1. protolysis of cyclopentadienyl(nitrosyl)nickel by HCOOH in the gas phase, giving Ni(HCOO)(NO) and cyclopentadiene: ωB97X-D3(BJ) (remark: spin-contaminated) new Ni–O bond length in the first product 2.02 Å, BO_Mayer(Ni–O) of the new bond in product 1 0.95, Hirshfeld charge q(Ni) in the first product 0.31 e